Calculated properties

Ag4Ge3InSr2 (P-4m2) by r²SCAN -> In NQCC (absolute value) 172 MHz, highest nuclear quadrupole resonance frequency of indium 28.7 MHz
BaClO3V (Pnma) by r²SCAN -> V NQCC (absolute value) 2.24 MHz, highest nuclear quadrupole resonance frequency of vanadium 0.432 MHz, electric field gradient Vzz at Cl -1.24 ×10²¹ V/m², Cl quadrupolar asymmetry parameter ηQ 0.66, Cl NQCC (absolute value) 2.45 MHz, highest nuclear quadrupole resonance frequency of chlorine 1.31 MHz
V2CrAl (P4/mmm) by r²SCAN -> Cr NQCC (absolute value) 9.20 MHz, highest nuclear quadrupole resonance frequency of chromium 4.60 MHz, electric field gradient Vzz at Al -1.16 ×10²¹ V/m², Al quadrupolar asymmetry parameter ηQ 0.00, Al NQCC (absolute value) 4.12 MHz, highest nuclear quadrupole resonance frequency of aluminum 1.24 MHz
MgS2 (Pa-3) by r²SCAN -> S NQCC (absolute value) 44.0 MHz, highest nuclear quadrupole resonance frequency of sulfur 22.0 MHz
CaHg2Rb2Se4 (C2/m) by r2SCAN+rVV10 -> Ca NQCC (absolute value) 3.20 MHz, highest nuclear quadrupole resonance frequency of calcium 0.683 MHz
C11H12Cl2N2S2 (Fdd2) by r2SCAN+rVV10 -> S NQCC (absolute value) 34.6 MHz, highest nuclear quadrupole resonance frequency of sulfur 19.5 MHz, electric field gradient Vzz at Cl 2.62 ×10²¹ V/m², Cl quadrupolar asymmetry parameter ηQ 0.47, Cl NQCC (absolute value) 5.17 MHz, highest nuclear quadrupole resonance frequency of chlorine 2.68 MHz
Cu3F12Rb2Rh (R-3m) by r2SCAN+U -> Cu NQCC (absolute value) 113 MHz, highest nuclear quadrupole resonance frequency of copper 56.7 MHz, electric field gradient Vzz at Rh 22.2 ×10²¹ V/m², Rh quadrupolar asymmetry parameter ηQ 0.12
UCoGe (P63/mmc) by r²SCAN -> Ge NQCC (absolute value) 21.9 MHz, highest nuclear quadrupole resonance frequency of germanium 3.64 MHz
La2NaO6Ru (P21/c) by r²SCAN -> La NQCC (absolute value) 56.8 MHz, highest nuclear quadrupole resonance frequency of lanthanum 12.1 MHz, electric field gradient Vzz at Ru 1.28 ×10²¹ V/m², Ru quadrupolar asymmetry parameter ηQ 0.78, Ru NQCC (absolute value) 14.2 MHz, highest nuclear quadrupole resonance frequency of ruthenium 3.90 MHz
Ag6BaSr2 (P6/mmm) by r²SCAN -> Sr NQCC (absolute value) 6.17 MHz, highest nuclear quadrupole resonance frequency of strontium 1.03 MHz, electric field gradient Vzz at Ag 8.32 ×10²¹ V/m², Ag quadrupolar asymmetry parameter ηQ 0.34
CrNiP (P-62m) by r²SCAN -> Ni NQCC (absolute value) 4.73 MHz, highest nuclear quadrupole resonance frequency of nickel 2.38 MHz
BrF2HgK (P21/m) by r2SCAN+rVV10 -> Br NQCC (absolute value) 287 MHz, highest nuclear quadrupole resonance frequency of bromine 143 MHz
O6PScZn2 (C2/c) by r²SCAN -> Sc NQCC (absolute value) 29.1 MHz, highest nuclear quadrupole resonance frequency of scandium 6.17 MHz, electric field gradient Vzz at P 0.95 ×10²¹ V/m², P quadrupolar asymmetry parameter ηQ 0.51
Ca2GaNSr (P4/mmm) by r2SCAN+rVV10 -> Ca NQCC (absolute value) 10.2 MHz, highest nuclear quadrupole resonance frequency of calcium 2.19 MHz, electric field gradient Vzz at Ga -6.48 ×10²¹ V/m², Ga quadrupolar asymmetry parameter ηQ 0.89, Ga NQCC (absolute value) 26.8 MHz, highest nuclear quadrupole resonance frequency of gallium 15.0 MHz
Na2SrBiH (P4/mmm) by r2SCAN+rVV10 -> Sr NQCC (absolute value) 28.4 MHz, highest nuclear quadrupole resonance frequency of strontium 4.74 MHz, electric field gradient Vzz at Bi 28.7 ×10²¹ V/m², Bi quadrupolar asymmetry parameter ηQ 0.00, Bi NQCC (absolute value) 293 MHz, highest nuclear quadrupole resonance frequency of bismuth 48.8 MHz
MnTe3V (P21/m) by r2SCAN+rVV10 -> V NQCC (absolute value) 1.92 MHz, highest nuclear quadrupole resonance frequency of vanadium 0.411 MHz